Simulation summary

wurtzite AlN [No. 186], Ge_{Al}-Mg_{Al}, charge +1, spin 1/2, about Cs symmetry, nucleus: Al with 4 N at 1.87 to 1.91 Å, 1.91 Å from the atom with the most spin by r²SCAN on HSE06 geometries -> e²qQ/h of ²⁷Al 4.83 MHz, Voronoi atomic spin population ρ -0.003 electrons